First-principles data

Q: What does LAK on r2SCAN geometries give for an In atom (bonded to 5 O; 3.08 Å from the defect) at an O vacancy (charge +2; the missing O was bonded to 1 In, 2 Ga and 1 Zn; nearest metals In at 2.2 Å, Zn at 2.4 Å, Ga at 2.5 Å, Ga at 2.8 Å and In at 3.1 Å) in non-crystalline InGaZnO4 formed by cooling at 3 kelvin per picosecond (remark: such values missed their lab check, which had only other elements; a learned potential made the glass)?
A: The ¹¹⁵In quadrupole coupling C_Q (eQV_zz/h) is -172 MHz.